At the r²SCAN+rVV10 level, the reaction Si-O + NH3 → Si-NH2 + H-O of one molecule with one Si-O bond in vitreous HfSiO4 (at one 1.59 Å bond picked for a low product, with the attacked Si bonded to 4 O, and the leaving O to 1 Si and 1 Hf at an angle of 103° to the bond, at the transition state) (remark: a learned potential made the glass; the highest of 2 saddles) shows an imaginary frequency (rest of the glass fixed) of 1033 1/cm, a leaving-group distance d(Si–O_lg) at the attacked Si of 1.79 angstrom, an internuclear distance r between the attacked silicon and the nitrogen of the attacking molecule of 1.83 angstrom, a separation of the migrating hydrogen from the molecule-derived nitrogen of 1.40 angstrom and an interatomic distance between the departing O and the migrating H of 1.14 angstrom.
At the r²SCAN+rVV10 level, the reaction Si-O + H2 → Si-H + H-O of one molecule with one Si-O bond in amorphous SiOₓ with x = 1.75 (modelled as Si40O70) (at one 1.63 Å bond picked as typical, with the attacked Si bonded to 3 O and 1 Si, and the leaving O to 2 Si at an angle of 144° to the bond, at the transition state) (remark: the glass is a bond-switching model) shows an imaginary frequency (rest of the glass fixed) of 742 1/cm, a leaving-group distance d(Si–O_lg) at the attacked Si of 1.93 angstrom, a d(Si–H) between the attacked atom and the attacking atom from the molecule of 1.65 angstrom, a H(attacking)–H(transferred) distance of 1.25 angstrom and an interatomic distance between the departing O and the migrating H of 1.08 angstrom.